DFT results

| Compound | Symmetry | System | Method | Remark | Result | observed |
|---|---|---|---|---|---|---|
| CuPt-ordered InGaAs$_{2}$ | R3m, rhombohedral | - | HSEsol | - | computed largest energy gap near the Fermi level 0.343 eV; computed gap between the highest occupied and lowest unoccupied levels 0.343 eV | Ga0.5In0.5As (alloy, F-43m): band gap = 0.75 eV |
| InGa$_{3}$S$_{4}$ | P3m1, trigonal | substitutional Sn on the Ga site (site 1 of 3), 1/12 substitution | rev-vdW-DF2 | doubtful | computed largest energy gap near the Fermi level 0.643 eV | - |
| Fe (elemental iron) | - | (111) film, approximately 8 Å thick, with Mn on the outermost Fe sites | PW91 | - | net magnetic moment μ 2.70 Bohr magnetons per atom | - |
| InGaS$_{2}$ | R3m, rhombohedral | sheet, 3 ML | r2SCAN meta-GGA | doubtful | E$_{vac}$ − E$_{VBM}$ 6.54 eV | - |
| BP (boron monophosphide) | R3m, rhombohedral | substitutional O on the P site, 1/25 substitution | r2SCAN+rVV10 | - | ΔE$_{sub}$ -0.03 eV | - |
| rutile-type zirconium(IV) oxide | P4$_{2}$/mnm, tetragonal | (1 0 0)-oriented surface, film thickness 9.8 Å | GGA-PBEsol | - | E$_{vac}$ − E$_{CBM}$ 3.60 eV | ZrO2 (phase not stated): electron affinity = 2.07 eV |
| InSb (indium monoantimonide) | - | (1 1 0)-oriented surface, film thickness 4.6 Å | DFT-LDA | - | surface energy σ 0.45 J m⁻² | - |
| Li$_{2}$PdH$_{4}$ | I4/mmm, tetragonal | (1 0 1)-oriented surface, film thickness 14.7 Å | SCAN | - | computed energy gap 1.95 eV | - |
| Au$_{2}$InSn | Pmn2$_{1}$, orthorhombic | (1 0 0)-oriented surface, film thickness 4.0 Å | r2SCAN meta-GGA | doubtful: it includes the strain energy of another functional's geometry | surface energy σ 0.59 J m⁻² | - |
| Li$_{3}$Mg$_{3}$Ag$_{2}$ | Amm2, orthorhombic | substitutional Au on the Mg site (site 1 of 2), Au doping level: 8.33% | GGA-PBEsol | - | unit cell dimension a 4.754 angstrom; b-axis lattice constant 5.974 angstrom; cell parameter along the c axis 9.977 angstrom; ⟨d$_{NN}$⟩ (dopant site, 12-fold coordination) 2.869 angstrom; lattice volume change on a per-atom basis -1.700 % | - |
| Pb3SeTe2 | I4/mmm | - | MACE-MPA-0 (machine-learned potential) | - | V/N 33.7 Å3/atom | - |
| Ag$_{3}$InBi$_{2}$O$_{6}$ | C2/m, monoclinic | - | MACE-MPA-0 (machine-learned potential) | doubtful: the cell and its end members may not have kept one structure | energy of mixing ΔE$_{mix}$ (reference states: AgInO$_{2}$ and AgBiO$_{2}$, both in space group R$\bar{3}$m) 5.264 meV per atom | - |
| Rb$_{4}$FeSbCl$_{12}$ | P4/mmm, tetragonal | neutral native Sb interstitial, 36-atom supercell, elemental reference states | GGA-PBE | - | defect formation enthalpy ΔH$_{f}$ -1.73 eV | - |
| NiTe | - | (10-10) film, about 14 Å thick, with S for the outermost Te | DFT-LDA | - | E$_{vac}$ − E$_{F}$ 5.33 eV | - |
| WMo | - | (001) film, approximately 9 Å thick, {110} in cubic notation, with niobium replacing the outermost molybdenum | GGA-PBE | - | D(E) averaged from about 0.2 eV below to about 0.2 eV above E$_{F}$ 0.734 states/eV per atom | - |
| ZnSiAsSb | - | (11-20) film, ca. 8 Å thick, in the ordered crystal's own setting, outermost As sites occupied by Bi | PW91 | doubtful: the gap is so narrow that the bands may be crossed or inverted | computed energy gap 0.14 eV | - |
| D0c Pt$_{3}$Al | - | (1 0 1)-oriented surface, film thickness 4.5 Å | GGA-PBEsol | - | D(E) averaged from about 0.2 eV below to about 0.2 eV above E$_{F}$ 0.875 states/eV per atom | - |
| rock-salt columbium carbide | - | (0 0 1)-oriented surface, film thickness 11.1 Å | LDA+SOC | - | D(E) averaged from about 0.2 eV below to about 0.2 eV above E$_{F}$ 0.373 states/eV per atom | - |
| NbTiAl10 | P312 | Sn substituting for Al (site 2 of 5), 1 in 30 | MACE-MPA-0 (machine-learned potential) | - | ΔE$_{sub}$ 0.85 eV | - |
| rutile-type silicon(IV) oxide | - | (1 0 0)-oriented surface, film thickness 14.7 Å | LAK | doubtful: it includes the strain energy of another functional's geometry | surface energy σ 1.28 J m⁻² | SiO2 (amorphous): mean surface energy = 0.259 J/m² (296 K, surface enthalpy, dried precipitated silica gel, heat of solution calorimetry) |
| full-Heusler MnCo$_{2}$Si | - | (1 1 0)-oriented surface, film thickness 5.9 Å | GGA-PBEsol | - | average nearest-neighbour interatomic distance 2.350 angstrom; slab thickness between the outermost nuclei 4.141 angstrom; separation of the closest pair of atoms 2.279 angstrom | - |
| Cd6Zn3HgSe2Te8 | C2 | - | SevenNet-0 (machine-learned potential) | - | Hill shear modulus 10.49 GPa; isotropic Young's modulus in the Voigt–Reuss–Hill (VRH) scheme 28.69 GPa; highest Γ-point phonon frequency of the simulation cell 165.4 cm-1; energy of mixing ΔE$_{mix}$ (reference states: Cd$_{3}$Hg$_{2}$SeTe$_{4}$ and Cd$_{3}$Zn$_{2}$SeTe$_{4}$, both in space group I$\bar{4}$m2) 0.603 meV per atom; Poisson's ratio ν$_{H}$ in the Hill approximation 0.368; polycrystalline longitudinal elastic wave velocity v$_{l}$ 2.978 km/s | - |
| Ga$_{6}$PAs$_{2}$Sb$_{3}$ | Pm, monoclinic | neutral Ga vacancy (site 4 of 6), supercell of 24 atoms | GGA-PBE | - | computed gap between the highest occupied and lowest unoccupied levels 0.000 eV | - |
| YSc$_{4}$N$_{5}$ | R$\bar{3}$m, rhombohedral | substitutional Si on the N site (site 2 of 3), 1/15 substitution | GGA-PBE | - | ΔE$_{sub}$ 5.93 eV | - |
| Hg$_{2}$SSe | P6$_{3}$mc, hexagonal | - | DFT-LDA | - | computed energy gap 0.00 eV | - |
| YScAl2N4 | R-3m | - | GGA-PBEsol | - | bulk modulus K 214 GPa | - |
| WMoSTe$_{3}$ | Pmc2$_{1}$, orthorhombic | sheet, 2 ML | vdW-DF-C09 | doubtful | E$_{vac}$ − E$_{VBM}$ 4.38 eV | - |
| triclinic ruthenium tetraphosphide | - | (0 1 0)-oriented surface, film thickness 13.2 Å | GGA-PBEsol | - | E$_{vac}$ − E$_{VBM}$ 5.21 eV | - |
| yellow thallium monoiodide | - | sheet, 2 ML | rev-vdW-DF2 | - | cleavage energy E$_{cl}$ 0.33 J m⁻² | - |
| LaYTa2O8 | P2 | - | GGA-PBEsol | - | unit cell dimension a 5.198 angstrom; b-axis lattice constant 5.555 angstrom; cell parameter along the c axis 5.379 angstrom; mass per unit volume 7.730 g cm⁻³; average nearest-neighbour interatomic distance 1.992 angstrom; lattice parameter β (conventional cell) 96.95 degrees | - |
| InAl3N4 | Cm | neutral Al vacancy (site 1 of 3), 32-atom cell, from the pure elements | GGA-PBE | doubtful: it includes the strain energy of another functional's geometry | defect formation enthalpy ΔH$_{f}$ 8.63 eV | - |
| CoCuSn$_{2}$ | P$\bar{3}$m1, trigonal | (11$\bar{2}$0)-oriented surface, film thickness 8.0 Å | GGA-PBEsol | - | average nearest-neighbour interatomic distance 2.514 angstrom; slab thickness between the outermost nuclei 5.943 angstrom; separation of the closest pair of atoms 2.509 angstrom | - |